1. Hf3Zr3CN3 in Cm, Ta substituting for Hf (next to 3 N), 1 in 9: r2SCAN substitution energy 0.65 eV